Computed values

A Si vacancy (charge +1; spin moment 1 μB; 1.0 Å into the Si from the interface; nearest its centre are O at 1.6 Å, O at 1.7 Å and Si at 1.8 Å) in a stack of SiO$_{2}$/Si(110) was studied in PBEsol on HSE06 geometries (remark: atoms' shifts narrowly missed their lab check; one small model of the interface; atoms move off their sites), where its defect-induced initial-state ΔE$_{B}$(O 1s) for one atom at a distance of 1.6 Å from the defect center equals 0.66 eV, its defect-induced initial-state ΔE$_{B}$(O 1s) for one atom at a distance of 1.7 Å from the defect center equals 0.52 eV, its defect-induced initial-state ΔE$_{B}$(Si 2p) for one atom at a distance of 1.8 Å from the defect center equals 1.57 eV, its defect-induced initial-state ΔE$_{B}$(Si 2p) for one atom at a distance of 2.5 Å from the defect center equals 0.28 eV, its defect-induced initial-state ΔE$_{B}$(Si 2p) for one atom at a distance of 2.7 Å from the defect center equals 0.47 eV and its defect-induced initial-state ΔE$_{B}$(Si 2p) for one atom at a distance of 3.0 Å from the defect center equals 0.77 eV.